DFT results

1. wurtzite GaN in P63mc, Be on Ga's site next to Ca on Ga's site, charge -1, spin 1/2, about C1 symmetry, nucleus: Be with 4 N at 1.79 to 1.81 Å, part of the defect, 1.8 Å from the atom with the most spin: DD-PBE0 on HSE06 geometries isotropic hyperfine coupling constant for ⁹Be 4.39 MHz, axial component b of the beryllium-9 hyperfine tensor (A∥ = A_iso + 2b) -0.97 MHz, C_Q(⁹Be) 0.36 MHz, atomic spin population (Voronoi partitioning) -0.007 electrons
2. monoclinic HfO2 in P21/c, Be on Hf's site, charge -1, spin 1/2, about C1 symmetry, nucleus: Be with 3 O at 1.53 to 1.57 Å and 1 Hf at 2.59 Å, part of the defect, 3.21 Å from the atom with the most spin: r²SCAN on HSE06 geometries (remark: this charge is never the stable one) isotropic hyperfine coupling constant for ⁹Be 0.11 MHz, axial component b of the beryllium-9 hyperfine tensor (A∥ = A_iso + 2b) -0.25 MHz, C_Q(⁹Be) 1.95 MHz, atomic spin population (Voronoi partitioning) 0.000 electrons
3. cubic GaAs, Be dopant on a Ga site adjacent to an As vacancy defect, charge -1, spin 1/2, about Cs symmetry, nucleus: Be with 3 As at 2.20 to 2.21 Å, part of the defect, 4.31 Å from the atom with the most spin: PBEsol on HSE06 geometries (remark: this charge is never the stable one) isotropic hyperfine coupling constant for ⁹Be -0.11 MHz, axial component b of the beryllium-9 hyperfine tensor (A∥ = A_iso + 2b) -0.08 MHz, C_Q(⁹Be) 1.60 MHz, atomic spin population (Voronoi partitioning) 0.003 electrons
4. 4H-SiC in P6_3mc, Be dopant on a Si site adjacent to a vanadium dopant on a Si site, 4H polytype, charge 0, spin 1/2, on the hexagonal site of Si and the quasi-cubic site of Si, about C1 symmetry, nucleus: Be with 3 C at 1.81 to 1.89 Å, part of the defect, 2.26 Å from the atom with the most spin: r²SCAN on HSE06 geometries isotropic hyperfine coupling constant for ⁹Be 4.78 MHz, axial component b of the beryllium-9 hyperfine tensor (A∥ = A_iso + 2b) -1.47 MHz, C_Q(⁹Be) 1.42 MHz, atomic spin population (Voronoi partitioning) 0.054 electrons